First-principles data

compound  symmetry  system  theory  formation energy [eV/atom]
FeSi₂₂O₄₄(PO₄)  P1  -  DFT-r2SCAN  -2.92
AcVO₄ (actinium vanadium oxide)  P6₂22  spin-restricted  DFT-r2SCAN  -3.27
Ti₂Si₂Se  P4/nmm  -  DFT-r2SCAN  -0.58
La₃YSi₄O₁₄  P1  -  DFT-r2SCAN  -3.47
CaLu₂O₄ (calcium lutetium oxide)  Fd3̄m  -  DFT-r2SCAN  -3.64
intermetallic NbCo  Pm3̄m  -  DFT-r2SCAN  -0.13
N2H8ThW6S20Br14  P-1  -  HSE06+D3  -0.57
Ca₂Th₂Ge₃ (calcium thorium germanide)  I2₁3  -  DFT-r2SCAN  -0.75
Ba₃AgCdS₃F₃  C222  -  HSEsol  -2.47
Ba2LuH3O2  Cccm  -  DFT-r2SCAN  -1.89
cubic HfV₂O₇  Pa3̄  -  DFT-r2SCAN  -2.92
Sr₄PdO₅ (strontium palladium oxide)  I4/m  -  DFT-r2SCAN  -2.39
TiVO₄ (titanium vanadium oxide)  C2/m  -  r²SCAN+U  -2.88
TbCoGe₂ (terbium cobalt germanide)  Cmcm  -  DFT-r2SCAN  -0.63
CoRuAs (cobalt ruthenium arsenide)  P6̄2m  -  DFT-r2SCAN  -0.07
NbNi₄IrCuTe₂  C2/m  -  DFT-r2SCAN  -0.27
Bi₂Cu₄Sb₂O₄S₅  I4/mmm  -  r²SCAN+rVV10  -0.68
SrCaAlTaO₆  I4̄  -  DFT-r2SCAN  -3.36
Ba₃Y₄O₉ (barium yttrium oxide)  R3  -  DFT-r2SCAN  -3.47
Y₂CuPaO₆ (yttrium copper protactinium oxide)  R3̄m  -  DFT-r2SCAN  -3.42
Cu₂ZnSiS₄  P4̄2₁m  -  DFT-r2SCAN  -0.66
Sc₃Zr₆Ga₂Ge₆Te  Pmmn  -  r²SCAN+rVV10  -0.94
intermetallic Ru₃Rh  P3̄m1  -  DFT-r2SCAN  0.02
intermetallic PtAu  P6̄m2  -  DFT-r2SCAN  0.04